Formula, Symmetry, Functional, Theoretical band gap [eV]
AgSb₂, P2₁/c, hybrid DFT (HSE06), 0.8